Simulation summary

kesterite Ag2ZnGeS4 (space group I-4), at the lattice parameters of Ag2ZnSiS4 by r²SCAN → average nearest-neighbor distance 2.306 Å, average Ge-site bond length (4 nearest neighbors) 2.218 Å